Crystal	Symmetry	System	Theory	Volume [Å³ per atom]
CeRu2CP	Cmcm, #63	biaxially strained by +0.75% in the (001) plane	PBEsol	14.8
HfS2	R-3m, #166	-	rev-vdW-DF2	22.2
NbPtGa	P-62m, #189	-	PET-OMAD-S (machine-learned potential)	15.6
IrCu3Al3	R3m, #160	-	HSE06	13.7